We ran DFT (r2SCAN) on TiTaNb₂N₄ in P4mm (cell parameters taken from HfTaNb₂N₄) and found that its mean distance to the nearest neighbour is 2.205 Å and its mean distance from the Ti site to its 6 nearest neighbours is 2.212 Å.
We ran DFT (r2SCAN) on La₄SnGe₃ in Cm (-3% biaxial strain parallel to (010), zero out-of-plane strain) and found that its mean distance to the nearest neighbour is 2.920 Å, its shortest distance from Sn to its first shell of neighbours is 2.816 Å and its longest distance from Sn to its first shell of neighbours is 2.816 Å.
When La₂Zn₂PSbO₂ in P4mm (+3% strain along the [100] axis, no transverse cell relaxation) is calculated with DFT (r2SCAN), the mean distance to the nearest neighbour is 2.471 Å, the shortest distance from La to its first shell of neighbours is 2.376 Å and the longest distance from La to its first shell of neighbours is 2.430 Å.
When 1T-HfSe₂ (+1.6% strain along the [11̄00] axis, no transverse cell relaxation) is calculated with HSE06+D3, the mean distance to the nearest neighbour is 2.663 Å, the shortest distance from Se to its first shell of neighbours is 2.663 Å and the longest distance from Se to its first shell of neighbours is 2.675 Å.
When As₂Se₃ in P3̄m1 (+2.4% biaxial strain parallel to (0001), zero out-of-plane strain) is calculated with HSE06+D3, the mean distance to the nearest neighbour is 2.658 Å, the shortest distance from Se to its first shell of neighbours is 2.622 Å and the longest distance from Se to its first shell of neighbours is 2.799 Å.
We ran DFT (r2SCAN) on FrKI₂ in R3̄m (+3% biaxial strain parallel to (0001), zero out-of-plane strain) and found that its mean distance to the nearest neighbour is 3.759 Å, its shortest distance from K to its first shell of neighbours is 3.683 Å and its longest distance from K to its first shell of neighbours is 3.683 Å.
We ran DFT (r2SCAN) on WTiC in P3̄m1 (cell parameters taken from WMoC) and found that its mean distance to the nearest neighbour is 2.117 Å and its mean distance from the Ti site to its 3 nearest neighbours is 2.116 Å.
When InGa3P2Sb2 in R3m (+1.5% shear strain between [11-20] and [1-100]) is calculated with DFT (r2SCAN), the mean distance to the nearest neighbour is 2.489 Å, the shortest distance from Sb to its first shell of neighbours is 2.591 Å and the longest distance from Sb to its first shell of neighbours is 2.791 Å.
When TiPt₂Se₃Te₃ in P3m1 (cell parameters taken from HfPt₂Se₃Te₃) is calculated with r2SCAN+D3(BJ), the mean distance to the nearest neighbour is 2.637 Å and the mean distance from the Ti site to its 6 nearest neighbours is 2.779 Å.
We ran rVV10 on AtBr₃ in Cmc2₁ (cell parameters taken from AtCl₃) and found that its mean distance to the nearest neighbour is 2.710 Å and its mean distance from the Br site to its first shell of neighbours is 2.785 Å.
We ran DFT (r2SCAN) on α-ZnP2 in P43212 (+3% shear strain between [001] and [100]) and found that its mean distance to the nearest neighbour is 2.232 Å, its shortest distance from P to its first shell of neighbours is 2.168 Å and its longest distance from P to its first shell of neighbours is 2.405 Å.
We ran DFT (r2SCAN) on Nb₂PtPd in I4/mmm (cell parameters taken from Nb₂PtNi) and found that its mean distance to the nearest neighbour is 2.744 Å and its mean distance from the Pd site to its 12 nearest neighbours is 2.779 Å.
When Mo₄W₅ in P3̄m1 ([11̄00]–[0001] shear strain: +1.5%) is calculated with DFT (r2SCAN), the mean distance to the nearest neighbour is 2.730 Å, the shortest distance from Mo to its first shell of neighbours is 2.728 Å and the longest distance from Mo to its first shell of neighbours is 2.753 Å.
We ran hybrid DFT (HSE06) on CsKNaSb in P3̄m1 (-4.5% strain along the [112̄0] axis, no transverse cell relaxation) and found that its mean distance to the nearest neighbour is 3.440 Å, its shortest distance from Cs to its first shell of neighbours is 3.813 Å and its longest distance from Cs to its first shell of neighbours is 4.428 Å.
We ran DFT (r2SCAN) on MgSbO₃ in R3̄ (cell parameters taken from MgBiO₃) and found that its mean distance to the nearest neighbour is 2.095 Å and its mean distance from the Sb site to its 6 nearest neighbours is 2.207 Å.
When Cd₂Zn₃Te₅ in I4̄m2 ([100]–[001] shear strain: +2.4%) is calculated with hybrid DFT (HSE06), the mean distance to the nearest neighbour is 2.699 Å, the shortest distance from Zn to its first shell of neighbours is 2.665 Å and the longest distance from Zn to its first shell of neighbours is 2.691 Å.
We ran DFT (r2SCAN) on KTe in Pbam (cell parameters taken from RbTe) and found that its mean distance to the nearest neighbour is 3.239 Å and its mean distance from the K site to its 11 nearest neighbours is 3.833 Å.
When In3AlSbP3 in Pmm2 (on the lattice of In3AlAsP3) is calculated with DFT (r2SCAN), the mean distance to the nearest neighbour is 2.454 Å and the mean distance from the Sb site to its 4 nearest neighbours is 2.654 Å.
We ran DFT-PBEsol on TaTi₃CN₃ in P3m1 (cell parameters taken from TaW₃CN₃) and found that its mean distance to the nearest neighbour is 1.972 Å and its mean distance from the Ti site to its 4 nearest neighbours is 1.993 Å.
We ran r2SCAN+D3(BJ) on MgBi2Te4 in R-3m (+3.6% shear strain between [0001] and [1-100]) and found that its mean distance to the nearest neighbour is 2.978 Å, its shortest distance from Bi to its first shell of neighbours is 3.016 Å and its longest distance from Bi to its first shell of neighbours is 3.275 Å.
When HgIn4As4Se in R3m (on the lattice of HgIn4As4S) is calculated with DFT (r2SCAN), the mean distance to the nearest neighbour is 2.605 Å and the mean distance from the Se site to its 4 nearest neighbours is 2.684 Å.
We ran DFT (r2SCAN) on BaSrTe₂ in R3m (cell parameters taken from BaCaTe₂) and found that its mean distance to the nearest neighbour is 3.321 Å and its mean distance from the Sr site to its 6 nearest neighbours is 3.293 Å.
When Ta₆C₅ in C2/m (+2% biaxial strain parallel to (001), zero out-of-plane strain) is calculated with DFT (r2SCAN), the mean distance to the nearest neighbour is 2.164 Å, the shortest distance from C to its first shell of neighbours is 2.128 Å and the longest distance from C to its first shell of neighbours is 2.291 Å.
When YIn₂S₃ in P3̄m1 (cell parameters taken from YSc₂S₃) is calculated with DFT-PBEsol, the mean distance to the nearest neighbour is 2.608 Å and the mean distance from the In site to its 6 nearest neighbours is 2.627 Å.